crystal, space group, system, functional, remark, result
In2AlSb3, "I-4m2, #119", H at an interstitial site (H_i), r2SCAN+rVV10 with HSE06 band edges, -, (+1/−1) defect level above the top of the valence band 0.37 eV; (+1/−1) defect level below the bottom of the conduction band 0.57 eV
RhGeTe, "Pbca, #61", Br dopant on a Te site (Br_Te), HSE, further charges may be stable, (+1/0) defect level above the top of the valence band 0.66 eV; donor ionization energy (+1/0) 0.00 eV
Hf3ZrO8, "P-1, #2", "O vacancy (V_O), Wyckoff position 2i (0.43, 0.35, 0.83)", HSE, further charges may be stable, (+2/+1) defect level above the top of the valence band 3.57 eV; (+2/+1) defect level below the bottom of the conduction band 1.94 eV; (+1/0) defect level above the top of the valence band 4.11 eV; donor ionization energy (+1/0) 1.41 eV
Cu2BeSnS4, I-42m, Al on Sn's site, r2SCAN with HSE06 band edges, -, acceptor ionization energy (0/−1) 0.08 eV; (0/−1) defect level below the bottom of the conduction band 1.07 eV
CuAsO4, "C2/m, #12", Cu on the As site (Cu_As), HSE, further charges may be stable, acceptor ionization energy (0/−1) 0.69 eV; (0/−1) defect level below the bottom of the conduction band 1.46 eV
monoclinic hafnium oxide, -, Ti at an interstitial site (Ti_i), HSE, -, (+1/0) defect level above the top of the valence band 4.89 eV; donor ionization energy (+1/0) 0.82 eV; acceptor ionization energy (0/−1) 5.07 eV; (0/−1) defect level below the bottom of the conduction band 0.65 eV; (−1/−2) defect level above the top of the valence band 5.44 eV; (−1/−2) defect level below the bottom of the conduction band 0.27 eV
ZnGaAsS, "R3m, #160", C dopant on an As site (C_As), DD-RSH-CAM, -, acceptor ionization energy (0/−1) 0.04 eV; (0/−1) defect level below the bottom of the conduction band 2.15 eV
SrMg3SiN4, I41/a, Mg on Sr's site, r2SCAN with HSE06 band edges, -, acceptor ionization energy (0/−1) 3.59 eV; (0/−1) defect level below the bottom of the conduction band 0.17 eV